Computed values

HSE06 with spin-orbit coupling run on InGeSe (R-3m) finished: m*_DOS,e (n side) = 0.14 m0, calculated smallest vertical gap relative to the band gap Eg = 0.00 eV
r2SCAN+rVV10 run on GeSb2Se4 (R3m) finished: phonon mean-free-path at a normalised accumulated thermal conductivity of 0.5 at 300 K (Peierls–Boltzmann equation, r²SCAN) = 6.5 nm, mean κ_lat at 300 K with no phonon–isotope scattering (r2SCAN phonon BTE) = 1.35 W m⁻¹ K⁻¹, four-phonon scattering fraction for heat-carrying modes at 300 K from the Boltzmann transport equation with r2SCAN = 9.4 %, κL along the highest-κ direction at 300 K (r2SCAN, BTE) = 1.79 W m⁻¹ K⁻¹
r2SCAN meta-GGA run on SrCdF4 (I41/a), (101) surface finished: surface energy σ = 0.65 J/m²
r2SCAN+rVV10 run on Ga5As3Te3 (Pmm2) finished: ΔHf = -0.40 eV/atom